DFT-LDA run on TiPSe3, sheet finished: electron work function = 4.25 eV
GGA-PBEsol run on GeIn2Te4, atomically thin sheet, both in-plane lattice constants changed by +1.5% finished: electron work function = 5.23 eV
GGA-PBE run on NbSnS4, atomically thin sheet finished: electron work function = 6.14 eV
GGA-PBE run on NbSnSe4, sheet finished: electron work function = 5.31 eV
WC run on PdNb2S3Se3, atomically thin sheet (remark: doubtful) finished: electron work function = 5.48 eV
GGA-PBEsol run on TaNb2S6, atomically thin sheet finished: electron work function = 5.42 eV
GGA-PBE run on NbCoTe2, sheet finished: electron work function = 4.37 eV
GGA-PBE run on TaWTe4, atomically thin sheet, both in-plane lattice constants changed by +3% finished: electron work function = 4.92 eV
DFT-LDA run on ReSeTe, atomically thin sheet, at the lattice parameters of WSeTe finished: electron work function = 3.92 eV
r2SCAN meta-GGA run on TaO2, sheet finished: electron work function = 6.93 eV
rev-vdW-DF2 run on MgC12, atomically thin sheet (remark: doubtful) finished: electron work function = 4.32 eV
GGA-PBE run on TaVNb2S8, sheet, -1.2% biaxial strain in its plane finished: electron work function = 5.39 eV
GGA-PBEsol run on HfZrSn2Te8, atomically thin sheet finished: electron work function = 5.18 eV
SCAN run on Cd4S2SeTe, atomically thin sheet (remark: doubtful) finished: electron work function = 4.50 eV
GGA-PBE run on HfSnS2Se2, atomically thin sheet, both in-plane lattice constants changed by +0.8% finished: electron work function = 6.21 eV
MS2 run on NbWS2Te2, atomically thin sheet, both in-plane lattice constants changed by -1% (remark: doubtful) finished: electron work function = 4.91 eV